compound & symmetry & case & functional & on-site force constant (stiffest axis, with all other atoms held) [eV/Å²] & on-site force constant (middle axis, with all other atoms held) [eV/Å²] & on-site force constant (softest axis, with all other atoms held) [eV/Å²] \\
\hline
ZnSe & - & N at the Se position, charge -1, Td symmetry, atom: the defect's N, with 4 Zn as neighbours & r2SCAN & 14.1 & 14.1 & 14.1 \\
GaP & - & defect pair of Si at the Ga position and a Ga monovacancy, charge -2, Cs symmetry, atom: the defect's Si, with 4 P as neighbours & r2SCAN & 15.5 & 12.7 & 12.6 \\
2H-WSe₂ & - & defect pair of Nb at the W position and P at the Se position, 2H polytype, at the measured lattice, charge 0, Cs symmetry, atom: the defect's P, with 2 W and 1 Nb as neighbours & r2SCAN & 14.4 & 13.5 & 12.0 \\
monoclinic Ga₂O₃ & - & defect pair of Li at the Ga position and N at the O position, charge +2, at a 3-fold site of O and a 4-fold site of Ga, C1 symmetry, atom: the defect's Li, with 4 O, 1 N and 1 Ga as neighbours & r2SCAN & 11.2 & 7.88 & 2.06 \\
GaAs & - & defect pair of S at the As position and H in an interstitial position, charge 0, C3v symmetry, atom: the defect's S, with 3 Ga as neighbours & r2SCAN & 8.44 & 8.44 & 4.55 \\
monoclinic ZrO2 & P21/c & Al on Zr's site next to C on O's site, charge +2, at a 3-fold site of O, C1 symmetry, atom: the defect's C, with 2 O, 1 Al and 1 Zr as neighbours & r2SCAN & 43.9 & 30.8 & 10.5 \\
zinc-blende SiGe & - & defect pair of O in an interstitial position and O in an interstitial position, an ordered alloy, charge 0, Cs symmetry, atom: one of the defect's two O, with 1 Si and 1 Ge as neighbours & r2SCAN & 44.4 & 10.5 & 2.03 \\
monoclinic HfO₂ & - & defect pair of N at the O position and Sn at the Hf position, charge +2, at a 3-fold site of O, C1 symmetry, atom: the defect's N, with 1 O and 2 Hf as neighbours & r2SCAN & 30.6 & 17.7 & 6.32 \\